PBEsol with spin–orbit coupling run on Ni₂HfSb [P6₃/mmc] finished: TCR at 300 K = 0.36 % per K, 77 K resistivity = 8.3 uOhm cm, resistivity of a 8 nm nanowire along the most favorable of the three axes at 300 K = 51 uOhm cm, current-weighted carrier mean free path ℓ (300 K) = 4.5 nm, Drude scattering time τ at 300 K = 9.8 fs, electron thermal conductivity k_e at 300 K (WF law) = 15 W/m·K
r2SCAN+U and HSE06 run on CaMo₂O₄ [Pnma] finished: frequency of the strongest IR mode = 442 cm-1, highest infrared intensity among the vibrational modes = 929 km/mol, total IR intensity = 5011 km/mol, max. polar LO freq. = 712 cm-1
r2SCAN run on δ′-NbN [P63/mmc] finished: energy of the highest-frequency phonon mode = 82 meV
r2SCAN run on Mg₂TiO₄ [P4₁22] finished: maximum longitudinal piezoelectric stress coefficient = 0.00 C/m², longitudinal piezoelectric d constant maximised over direction = 0.0 pC/N, largest shear piezoelectric modulus d = 0.6 pC/N, abs(d_h) = 0.0 pC/N, effective g_33 along the optimum direction = 0.0 mV m/N, maximum thickness-mode electromechanical coupling coefficient k_t² = 0.0 %
r2SCAN with spin–orbit coupling run on Sr2Bi2O2S3 [C2/m], electrons finished: S (600 K, doping 1e+18 cm⁻³) = -640 μV K⁻¹, S (600 K, doping 1e+19 cm⁻³) = -442 μV K⁻¹, S (600 K, doping 1e+20 cm⁻³) = -249 μV K⁻¹, S (600 K, doping 1e+21 cm⁻³) = -70 μV K⁻¹
r2SCAN+rVV10 run on β-Ti(H₂PO₄)(PO₄) finished: phonon free energy at 50 K = 128 meV atom⁻¹, phonon free energy at 100 K = 127 meV atom⁻¹, phonon free energy at 200 K = 120 meV atom⁻¹, phonon free energy at 298 K = 108 meV atom⁻¹, phonon free energy at 600 K = 43 meV atom⁻¹, phonon free energy at 1000 K = -91 meV atom⁻¹
r2SCAN with spin–orbit coupling run on La₄N₂Te₂Se [C2/m] (remark: The undoped crystal's own electrons and holes change the coefficient by 10 μV/K or more up to 10¹⁸ per cm³ at 900 K, and the second set's often at heavier doping and lower temperature too. Those values hang on the gap, and on giving electrons and holes the same relaxation time. r2SCAN usually makes a gap too narrow. HSE06 gives these bands a gap of 1.21 eV) finished: undoped Seebeck coefficient at 600 K = 49 μV K⁻¹, undoped Seebeck coefficient at 900 K = -8 μV K⁻¹
r2SCAN run on AgNi2VS4 [P-42m] finished: Ag phonon band center = 79 cm-1, Ni phonon band center = 164 cm-1, V phonon band center = 293 cm-1, S phonon band center = 270 cm-1
r2SCAN+U and HSE06 run on TbFe₃(BO₃)₄ [R32] finished: maximum squared thickness-shear coupling factor = 10.6 %, highest e_31,f under substrate clamping = 1.52 C/m², highest figure of merit for piezoelectric energy harvesting = 19.7 GPa
r2SCAN with spin–orbit coupling run on AgZn₂GaS₄ [I4̄2m], electron carriers finished: S (600 K, doping 1e+18 cm⁻³) = -374 μV K⁻¹, S (600 K, doping 1e+19 cm⁻³) = -187 μV K⁻¹, S (600 K, doping 1e+20 cm⁻³) = -60 μV K⁻¹
r2SCAN run on MoFeSi [F4̄3m] finished: square root of the per-axis mean-square displacement (MSD) of Mo at 0 K = 0.030 Å, square root of the per-axis mean-square displacement (MSD) of Fe at 0 K = 0.034 Å, square root of the per-axis mean-square displacement (MSD) of Si at 0 K = 0.044 Å
r2SCAN run on ordered Mg₂Ge₀.₅Si₀.₅ [P4/mmm], temp. 300 K finished: lattice contribution to the thermal conductivity along a within one grain of size 100 nm = 5.6 W/m·K, grain-interior phonon thermal conductivity parallel to b at 100 nm grain size = 5.6 W/m·K, lattice contribution to the thermal conductivity along c within one grain of size 100 nm = 5.1 W/m·K
r2SCAN run on rock-salt YSe finished: superconducting gap parameter Δ = 1.0 meV, spread in the pairing gap Δ = 68 %, λ_L = 43 nm, coherence length = 92 nm, γ (with electron-phonon mass enhancement) = 4.6 mJ/(K² mol of formula units), N(E_F) for both spins = 0.50 per eV per atom
r2SCAN+rVV10 run on Ca2CdAs2 [Cmc21], at 300 K finished: lattice contribution to the thermal conductivity along a within one grain of size 100 nm = 1.9 W/m·K, grain-interior phonon thermal conductivity parallel to b at 100 nm grain size = 0.99 W/m·K, lattice contribution to the thermal conductivity along c within one grain of size 100 nm = 1.2 W/m·K
r2SCAN run on SrMgZnF₆ [P3̄1c], temp. 300 K finished: lattice contribution to the thermal conductivity along a within one grain of size 100 nm = 3.0 W/m·K, grain-interior phonon thermal conductivity parallel to b at 100 nm grain size = 3.0 W/m·K, lattice contribution to the thermal conductivity along c within one grain of size 100 nm = 2.5 W/m·K
r2SCAN with spin–orbit coupling run on double perovskite Ba₂DySbO₆, electron carriers finished: maximum S²σ/τ at 300 K = 7.1 ×10¹⁰ W/(m K² s), maximum S²σ/τ at 600 K = 24 ×10¹⁰ W/(m K² s), maximum S²σ/τ at 900 K = 45 ×10¹⁰ W/(m K² s)
r2SCAN with spin–orbit coupling run on PbTaF₇ [P2₁/m], electron carriers finished: S (900 K, doping 1e+18 cm⁻³) = -751 μV K⁻¹, S (900 K, doping 1e+19 cm⁻³) = -553 μV K⁻¹, S (900 K, doping 1e+20 cm⁻³) = -355 μV K⁻¹, S (900 K, doping 1e+21 cm⁻³) = -162 μV K⁻¹
r2SCAN and r2SCAN+rVV10 run on ZrWMoO8 [P3m1] finished: refractive index n_⊥ for polarisation normal to c = 1.998, refractive index for light polarized along the c axis = 1.850
r2SCAN run on Ag3In(AsO4)2 [C2/m] finished: cell volume per atom = 13.5 Å^3/atom
r2SCAN+U run on CaScMo₂O₈ [I4̄] (remark: without LO-TO splitting) finished: highest phonon wavenumber at q = 0 (without LO–TO splitting) = 876 cm-1
HSE06 run on BaEu6H2Si3B6O26 [P6mm] finished: high-frequency dielectric constant = 3.30, refractive index (RI) = 1.82, optical birefringence = 0.046, electronic zero-frequency reflectivity R(0) = 0.084, clamped-ion polarisability = 49.6 Å³ per formula unit
r2SCAN with spin–orbit coupling run on RbVO₂(SeO₄)·3H₂O [P2₁], electron carriers finished: S (600 K, doping 1e+18 cm⁻³) = -784 μV K⁻¹, S (600 K, doping 1e+19 cm⁻³) = -586 μV K⁻¹, S (600 K, doping 1e+20 cm⁻³) = -387 μV K⁻¹, S (600 K, doping 1e+21 cm⁻³) = -184 μV K⁻¹
r2SCAN run on PtSe [P4₂/mmc] finished: pressure coefficient dω/dp of the highest optical phonon = 3.4 cm-1/GPa, mode Grüneisen parameter of the highest-frequency phonon = 1.29, minimum mode Grüneisen parameter for frequencies at or above 50 cm-1 = 0.4, modulus of volume elasticity = 110 GPa
r2SCAN+rVV10 run on ordered MgTe₀.₈S₀.₂ [I4̄m2], temp. 300 K finished: κ_ph = 7.6 W/m·K, monoisotopic lattice thermal conductivity = 7.9 W/m·K, lattice thermal conductivity at a crystallite size of 100 nm = 3.8 W/m·K, thermal diffusivity due to phonons = 6.1 mm²/s, volumetric heat capacity at constant volume = 1.25 MJ/(m³ K), heat-capacity-weighted anharmonic linewidth (% of frequency) = 0.92
r2SCAN run on BaZr(AsO₄)₂ [C2/m] finished: cell volume per atom = 16.0 Å^3/atom
r2SCAN+rVV10 run on CsAgBr2 [Cmcm] finished: distance to the convex hull = 0.0 meV atom⁻¹, E_coh = 2.98 eV/atom, ρ = 5.04 g/cm³
r2SCAN+rVV10 run on ordered Bi₂Te₁.₅Se₁.₅ [R3m] finished: pressure coefficient dω/dp of the highest optical phonon = 2.9 cm-1/GPa, mode Grüneisen parameter of the highest-frequency phonon = 0.50, minimum mode Grüneisen parameter for frequencies at or above 50 cm-1 = 0.2, modulus of volume elasticity = 29 GPa
HSE06 with spin–orbit coupling run on Cu₃VSe₂S₂ [Cmm2], p-type conduction finished: maximum power factor per unit relaxation time (PF/τ) for Seebeck magnitudes ≥ 100 μV/K at 300 K = 12 ×10¹⁰ W/(m K² s)
r2SCAN+U run on MnTe₂O₅ [P4₂/nbc] finished: square root of the per-axis mean-square displacement (MSD) of Mn at 0 K = 0.053 Å, square root of the per-axis mean-square displacement (MSD) of Te at 0 K = 0.036 Å, square root of the per-axis mean-square displacement (MSD) of O at 0 K = 0.061 Å
r2SCAN run on RbAs [P2₁2₁2₁] (remark: signs depend on the cell's orientation) finished: second harmonic generation (SHG) coefficient d14 = -4.84 pm/V
r2SCAN run on hexagonal GdInO₃ finished: magnetization M = 0.47 μ_B/atom
r2SCAN run on Ga₃AsS₃ [Cm] finished: maximum squared thickness-shear coupling factor = 2.4 %, highest e_31,f under substrate clamping = 0.26 C/m², highest figure of merit for piezoelectric energy harvesting = 0.68 GPa